Q: What does revPBE give for Rb$_{3}$Ag$_{2}$AuC$_{6}$N$_{6}$ (P$\bar{1}$)?
A: The effective mass of electrons is 1.02 m_0.

Q: What does WC give for ordered Mg$_{0.5}$Zn$_{0.5}$Se (P$\bar{4}$m2)?
A: The effective mass of electrons is 0.14 m_0.

Q: What does GGA-PBE give for TiSiO4 (I41md)?
A: The effective mass of electrons is 1.98 m_0.

Task: estimate the DFT-LDA result for MgCd$_{2}$Zn$_{3}$O$_{6}$ (R3).
Answer: effective mass of electrons 0.13 m_0

Q: What does PBE+D3(BJ)+SOC give for a sheet of CuI (P3m1) (2 layers)?
A: The effective mass of electrons is 0.34 m_0.

Task: estimate the GGA-PBE result for BiSi$_{2}$TaO$_{8}$ (I$\bar{4}$m2).
Answer: effective mass of electrons 1.26 m_0

Task: estimate the GLLB-SC result for Zn4Se2STe (Pmm2).
Answer: effective mass of electrons 0.13 m_0

Task: estimate the r2SCAN+D3(BJ) result for BiAsSb$_{2}$S$_{6}$ (Cm) (remark: doubtful).
Answer: effective mass of electrons 0.38 m_0

Task: estimate the PBE+D3(BJ) result for a sheet of WMo2S3Se3 (Cm) (2 layers) (remark: doubtful).
Answer: effective mass of electrons 0.78 m_0

Task: estimate the r²SCAN result for Tl3AsSe2S (Cm).
Answer: effective mass of electrons 0.37 m_0

Task: estimate the GGA-PBE result for Cd$_{3}$Mg$_{3}$S$_{4}$Se$_{2}$ (P3m1).
Answer: effective mass of electrons 0.18 m_0

Task: estimate the GGA-PBE result for InGaAl2O6 (R3).
Answer: effective mass of electrons 0.30 m_0

Q: What does TPSS give for ordered ZnSe$_{0.5}$Te$_{0.5}$ (P3m1)?
A: The effective mass of electrons is 0.10 m_0.

Task: estimate the DFT-LDA result for In4AlGaP4As2 (C222).
Answer: effective mass of electrons 0.06 m_0

Task: estimate the GLLB-SC result for HfSn$_{3}$C$_{4}$ (P$\bar{4}$3m).
Answer: effective mass of electrons 0.39 m_0

Q: What does DFT-LDA give for a 2D slab of GaS (P$\bar{6}$m2) (2L)?
A: The effective mass of electrons is 0.52 m_0.

Task: estimate the r2SCAN+D4 result for a 2D slab of ordered Sb$_{2}$Se$_{1.5}$Te$_{1.5}$ (Pm) (2L).
Answer: effective mass of electrons 0.15 m_0

Q: What does r²SCAN give for AlGa$_{2}$PAs$_{2}$ (P1) (remark: doubtful)?
A: The effective mass of electrons is 0.37 m_0.

Task: estimate the r²SCAN result for ordered KCl$_{0.6}$Br$_{0.4}$ (C2/m).
Answer: effective mass of electrons 0.42 m_0

Q: What does revTPSS give for P-AuBr?
A: The effective mass of electrons is 0.74 m_0.

Q: What does GGA-PBE give for RbK5F6 (C2/m)?
A: The effective mass of electrons is 0.54 m_0.

Q: What does rev-vdW-DF2 give for a 2D slab of W$_{2}$SSe$_{2}$Te (Cm) (1L)?
A: The effective mass of electrons is 0.49 m_0.

Q: What does GGA-PBEsol give for In$_{2}$ScGa$_{3}$N$_{6}$ (Cm)?
A: The effective mass of electrons is 0.16 m_0.

Task: estimate the non-SCC DFTB+LJ (tight binding) result for a 2D slab of BN (P$\bar{6}$m2) (1L).
Answer: effective mass of electrons 0.53 m_0